| Compound | Symmetry | System | Functional | Result |
|---|---|---|---|---|
| HZO | Pc, #7 | hafnium-site silicon next to oxygen-site fluorine (SiHf–FO), polar orthorhombic phase, alternating Hf and Zr (001) planes, -1 charge state, 4-fold coordinated O site, C1 symmetry | r2SCAN meta-GGA | average Si–O bond length over 2 bonds to the defect Si 1.758 Å; F–Hf bond length at the defect 2.101 Å; net integrated spin magnetization 0 μ_B |
| monoclinic zirconia | - | vacancy on the oxygen sublattice next to zirconium-site silicon (VO–SiZr), net charge -1, oxygen site of coordination number 3, defect symmetry C1 | RPBE at r2SCAN's lattice | average Si–O bond length over 2 bonds to the defect Si 1.726 Å |
| zircon-type hafnium silicate | - | vacancy on the oxygen sublattice next to a silicon-on-hafnium antisite (VO–SiHf), charge state -2, C1 symmetry | HSE06 at r2SCAN's lattice | average Si–O bond length over 2 bonds to the defect Si 1.891 Å |
| θ-alumina | C2/m, #12 | vacancy on the aluminum sublattice next to aluminum-site silicon (VAl–SiAl), C_2h-symmetric defect with net charge -2 | RPBE at r2SCAN's lattice | average Si–O bond length over 2 bonds to the defect Si 1.760 Å |